Computed values

gaseous AuF, name: gold monofluoride by ωB97M-V//ωB97X-D3(BJ) → Au 6s contribution to the orbital occupied by the extra electron at the optimized anion geometry 71 %, F 2p contribution to the orbital occupied by the extra electron at the optimized anion geometry 11 %, Au 5d contribution to the orbital occupied by the extra electron at the optimized anion geometry 5 %, fraction of the relaxed anion's excess-electron orbital outside the occupied free-atom shells 11 %, r_rms of the extra electron's orbital in the relaxed anion 1.9 Å